First-principles data

compound  space group  theory  remark  RhAu2Zn3–RhCd2Zn3 mixing energy (P4/mmm endmembers as reference) [meV atom⁻¹]
tetragonal AuCd3Rh2Zn6  I4mm, no. 107  PET-OMat-S (machine-learned potential)  doubtful: the cell and its end members may not have kept one structure  -7.132